crystal	functional	formation enthalpy [eV atom⁻¹]	observed
alpha-lithium nitride	r2SCAN	-0.4	formation enthalpy = -164.4 kJ/mol (298 K)